Computed values

monoclinic Y8C4Bi [C2/m, monoclinic] / r2SCAN+D3(BJ)-ATM+SOC / density of states within about 0.4 eV of the Fermi level: 0.686 states/eV per atom
trigonal Ta2WSe4Te2 [P3m1, trigonal], neutral V_Se (site 3 of 4), periodic cell with 36 atoms / r²SCAN (remark: doubtful: the cells may differ in a second way, such as a distortion that only some of them made, so their differences needn't come from the stated change) / density of states within about 0.4 eV of the Fermi level: 0.406 states/eV per atom